Calculated properties

1. Rb2AgSbS4 (P21/c): r²SCAN+rVV10 shifted to the HSE06 gap refractive index at long wavelengths 2.17, electronic permittivity 4.70, refractive index at 589 nm 2.31, birefringence at long wavelengths 0.086, birefringence at 589 nm 0.124, onset of direct absorption at 1 per μm 2.70 eV
2. SrP2O6 (P21/c): r²SCAN shifted to the HSE06 gap refractive index at long wavelengths 1.58, electronic permittivity 2.49, refractive index at 589 nm 1.59, birefringence at long wavelengths 0.005, birefringence at 589 nm 0.005, Abbe number 83; vs experiment: SrP2O6 (amorphous): refractive index = 1.5614 (at 546 nm)